Calculations on tetragonal EuLiN (#131) with r2SCAN meta-GGA yield a net spin moment of 2.33 μB/atom. With r2SCAN+U, we obtain for trigonal CrCuRb2Cl6 (#164) a maximum atomic magnetic moment μ_max of 2.80 μ_B, a net magnetization of 0.00 T and a ferromagnetic stabilization energy relative to the lowest competing magnetic order of -1 meV per magnetic atom.